Computed values

interstitial silicon just below the aluminum-terminated (110) surface of Al$_3$Ti (1.4 Si/nm², most stable site at depth ≤ 2.15 Å) was studied in rev-vdW-DF2 (remark: this method missed its lab check on pure metals; metastable, as a structure with a displaced host atom lies over 1 eV lower; reference state: metastable, as a structure with a displaced host atom lies lower), where its relative energy vs. surface Si equals 1.44 eV.